Simulation summary

Q: What does CCSD(T)//ωB97X-D3(BJ) give for the gas-phase dissociative ionization e⁻ + Si(CH2SiMe3)F3 → Si(CH2SiMe3)F2⁺ (rearranged) + F + 2 e⁻ (remark: not checked against measurements)?
A: The thermochemical threshold energy at 0 K is 12.68 eV.

Task: estimate the CCSD(T)//ωB97X-D3(BJ) result for the gas-phase ion-pair formation e⁻ + AlCl3(PMe3) → AlCl3⁻ + PMe3⁺ + e⁻ (remark: not checked against measurements).
Answer: thermochemical threshold energy at 0 K 8.06 eV

Task: estimate the B2GP-PLYP-D3(BJ)//ωB97X-D3(BJ) result for the gas-phase dissociative ionization e⁻ + Fe(chd)(CO)3 → Fe(CO)3 + chd⁺ + 2 e⁻ (chd: 1,3-cyclohexadiene) (remark: not checked against measurements; the double hybrid and the other functionals disagree; spin-contaminated).
Answer: thermochemical threshold energy at 0 K 11.84 eV

Task: estimate the ωB97M-V//ωB97X-D3(BJ) result for the gas-phase dissociative ionization e⁻ + MgCp2(NH3) → MgCp(NH3)⁺ + Cp + 2 e⁻ (remark: not checked against measurements).
Answer: thermochemical threshold energy at 0 K 8.08 eV

Task: estimate the ωB97M-V//ωB97X-D3(BJ) result for the gas-phase dissociative ionization e⁻ + Pd(OH)(hfac) → Pd(hfac)⁺ + OH + 2 e⁻ (hfac: hexafluoroacetylacetonato) (remark: not checked against measurements).
Answer: thermochemical threshold energy at 0 K 11.13 eV

Task: estimate the ωB97M-V//ωB97X-D3(BJ) result for the gas-phase dissociative ionization e⁻ + Co(vtms)(CO)(NO) → Co(CO)(NO)⁺ + SiMe3(vinyl) + 2 e⁻ (vtms: vinyltrimethylsilane) (remark: not checked against measurements; spin-contaminated).
Answer: thermochemical threshold energy at 0 K 8.65 eV

Task: estimate the CCSD(T)//ωB97X-D3(BJ) result for the gas-phase dissociative ionization e⁻ + TiCl3(O2CH) → TiCl3 + O2CH⁺ (rearranged) + 2 e⁻ (remark: not checked against measurements; some of this molecule's thresholds have a large triples correction).
Answer: thermochemical threshold energy at 0 K 11.74 eV

Task: estimate the CCSD(T)//ωB97X-D3(BJ) result for the gas-phase dissociative electron attachment e⁻ + MgCl(OSiMe3) → MgCl⁻ + OSiMe3 (remark: not checked against measurements).
Answer: thermochemical threshold energy at 0 K 3.53 eV

Task: estimate the PBE0-D3(BJ)//ωB97X-D3(BJ) result for the gas-phase dissociative ionization e⁻ + VPhCl3 → VCl3 + Ph⁺ + 2 e⁻ (remark: not checked against measurements).
Answer: thermochemical threshold energy at 0 K 10.41 eV

Task: estimate the CCSD(T)//ωB97X-D3(BJ) result for the gas-phase dissociative ionization e⁻ + GaMe2(SiMe3) → GaMe2⁺ + SiMe3 + 2 e⁻ (remark: not checked against measurements).
Answer: thermochemical threshold energy at 0 K 8.95 eV

Q: What does B2GP-PLYP-D3(BJ)//ωB97X-D3(BJ) give for the gas-phase dissociative electron attachment e⁻ + AsH(NEt2)2 → As(NEt2)2 + H⁻ (remark: not checked against measurements)?
A: The thermochemical threshold energy at 0 K is 2.23 eV.

Task: estimate the B2GP-PLYP-D3(BJ)//ωB97X-D3(BJ) result for the formation of the Co(OAc)2⁺/OAc⁻ ion pair in electron collisions with free Co(OAc)3 molecules (remark: not checked against measurements; an electronic state is unsure).
Answer: thermochemical threshold energy at 0 K 7.54 eV

Q: What does PBE0-D3(BJ)//ωB97X-D3(BJ) give for the gas-phase dissociative ionization e⁻ + ScH(tBu)2 → ScH(tBu) + tBu⁺ + 2 e⁻ (remark: not checked against measurements)?
A: The thermochemical threshold energy at 0 K is 9.22 eV.

Task: estimate the ωB97M-V//ωB97X-D3(BJ) result for the gas-phase dissociative electron attachment e⁻ + V(NtBu)Br3 → VBr3⁻ + NtBu (remark: not checked against measurements; far from the other functionals; the double hybrid and the other functionals disagree).
Answer: thermochemical threshold energy at 0 K 0.17 eV

Task: estimate the PBE0-D3(BJ)//ωB97X-D3(BJ) result for the gas-phase dissociative ionization e⁻ + Zr(GeH3)(NMe2)3 → Zr(NMe2)3 + GeH3⁺ + 2 e⁻ (remark: not checked against measurements).
Answer: thermochemical threshold energy at 0 K 10.89 eV

Q: What does ωB97M-V//ωB97X-D3(BJ) give for the gas-phase dissociative ionization e⁻ + TaF4(NiPr2) → TaF3(NiPr2)⁺ (rearranged) + F + 2 e⁻ (remark: not checked against measurements)?
A: The thermochemical threshold energy at 0 K is 12.13 eV.

Task: estimate the B2GP-PLYP-D3(BJ)//ωB97X-D3(BJ) result for the gas-phase dissociative ionization e⁻ + Te(NEt2)(OH) → Te(OH) + NEt2⁺ (rearranged) + 2 e⁻ (remark: not checked against measurements).
Answer: thermochemical threshold energy at 0 K 7.07 eV

Task: estimate the B2GP-PLYP-D3(BJ)//ωB97X-D3(BJ) result for the pyridine-loss channel leading to Co(CO)(NO)⁻ in gas-phase DEA to Co(CO)(NO)·py (py: pyridine) (remark: not checked against measurements).
Answer: thermochemical threshold energy at 0 K -0.52 eV

Q: What does B2GP-PLYP-D3(BJ)//ωB97X-D3(BJ) give for the gas-phase dissociative ionization e⁻ + ScCp2(SH) → ScCp(SH)⁺ + Cp + 2 e⁻ (remark: not checked against measurements)?
A: The thermochemical threshold energy at 0 K is 10.47 eV.

Task: estimate the r2SCAN-D4//ωB97X-D3(BJ) result for the formation of the Mn(CO)4⁺/CF3⁻ ion pair in electron collisions with free Mn(CF3)(CO)4 molecules (remark: not checked against measurements; a ground state's spin is unsure).
Answer: thermochemical threshold energy at 0 K 9.00 eV

Q: What does B2GP-PLYP-D3(BJ)//ωB97X-D3(BJ) give for the gas-phase dissociative ionization e⁻ + Mn(OH)(hfac) → Mn(hfac)⁺ + OH + 2 e⁻ (hfac: hexafluoroacetylacetonato) (remark: not checked against measurements)?
A: The thermochemical threshold energy at 0 K is 11.39 eV.

Q: What does CCSD(T)//ωB97X-D3(BJ) give for the gas-phase dissociative ionization e⁻ + NiCl2(SMe2) → NiCl2 + Me2S⁺ + 2 e⁻ (remark: not checked against measurements)?
A: The thermochemical threshold energy at 0 K is 9.77 eV.

Q: What does PBE0-D3(BJ)//ωB97X-D3(BJ) give for the gas-phase ion-pair formation e⁻ + Cu(nacnac)(PF3) → Cu(nacnac)⁺ + PF3⁻ + e⁻ (nacnac: N,N'-dimethyl-2,4-pentanediiminato) (remark: not checked against measurements)?
A: The thermochemical threshold energy at 0 K is 8.15 eV.

Q: What does PBE0-D3(BJ)//ωB97X-D3(BJ) give for the gas-phase dissociative ionization e⁻ + Sn(SMe)4 → Sn(SMe)3 + SMe⁺ (rearranged) + 2 e⁻ (remark: not checked against measurements)?
A: The thermochemical threshold energy at 0 K is 10.73 eV.

Q: What does ωB97M-V//ωB97X-D3(BJ) give for the gas-phase dissociative ionization e⁻ + GaCl2(SMe) → GaCl2 + SMe⁺ (rearranged) + 2 e⁻ (remark: not checked against measurements)?
A: The thermochemical threshold energy at 0 K is 11.10 eV.

Task: estimate the r2SCAN-D4//ωB97X-D3(BJ) result for the gas-phase dissociative ionization e⁻ + Cr(C2Me2)(CO)4 → Cr(C2Me2)(CO)3⁺ + CO + 2 e⁻ (C2Me2: 2-butyne) (remark: not checked against measurements; a ground state's spin is unsure).
Answer: thermochemical threshold energy at 0 K 9.43 eV

Q: What does ωB97M-V//ωB97X-D3(BJ) give for the gas-phase dissociative ionization e⁻ + P(NH2)(OtBu)2 → P(NH2)(OtBu) + OtBu⁺ (rearranged) + 2 e⁻ (remark: not checked against measurements)?
A: The thermochemical threshold energy at 0 K is 9.74 eV.

Task: estimate the r2SCAN-D4//ωB97X-D3(BJ) result for the gas-phase ion-pair formation e⁻ + HfI(NMe2)3 → HfI(NMe2)2⁻ + NMe2⁺ (rearranged) + e⁻ (remark: not checked against measurements).
Answer: thermochemical threshold energy at 0 K 9.66 eV

Q: What does r2SCAN-D4//ωB97X-D3(BJ) give for the gas-phase dissociative electron attachment e⁻ + CoCp(CO)(CNMe) → CoCp(CO)⁻ + CNMe (CNMe: methyl isocyanide) (remark: not checked against measurements; the double hybrid and the other functionals disagree)?
A: The thermochemical threshold energy at 0 K is 0.82 eV.

Q: What does ωB97M-V//ωB97X-D3(BJ) give for the gas-phase ion-pair formation e⁻ + Ru(acac)2(cod) → Ru(acac)(cod)⁺ + acac⁻ + e⁻ (acac: acetylacetonato, cod: 1,5-cyclooctadiene) (remark: not checked against measurements)?
A: The thermochemical threshold energy at 0 K is 6.76 eV.

Q: What does B2GP-PLYP-D3(BJ)//ωB97X-D3(BJ) give for the gas-phase dissociative electron attachment e⁻ + Hf(vinyl)(NMe2)3 → Hf(NMe2)3⁻ + C2H3 (remark: not checked against measurements)?
A: The thermochemical threshold energy at 0 K is 3.74 eV.

Q: What does r2SCAN-D4//ωB97X-D3(BJ) give for the gas-phase dissociative ionization WCl5(thf) + e⁻ → WCl4(thf) + Cl⁺ + 2 e⁻ (thf: tetrahydrofuran) (remark: not checked against measurements)?
A: The thermochemical threshold energy at 0 K is 16.06 eV.